{"formula": "Ta2HfNbV2C4", "sg": "Pc", "case": "2 + 2 superlattice", "xc": "r²SCAN", "average distance d_avg from Nb to the 3 nearest atoms [Å]": 2.144, "average distance d_avg from Hf to the 3 nearest atoms [Å]": 2.203}